First-principles data

DFT-LDA predicts that BaSr₃Ca₂O₆ [C2/m] (remark: doubtful: the cell and its end members may not have kept one structure) has an energy of mixing from SrCaO2 and BaSrO2 in the P4/mmm structure of 3.493 meV/atom.